Ca4N4SeS (space group C2) by OFR2 → density of states within about 0.4 eV of the Fermi level 0.547 states/eV per atom
Ta2Nb4Mo5W (space group Cm) by HSE06 hybrid DFT → density of states within about 0.4 eV of the Fermi level 0.618 states/eV per atom, energy of mixing from TaNb2Mo3 and TaNb2W3 in the P2/m structure -0.012 meV/atom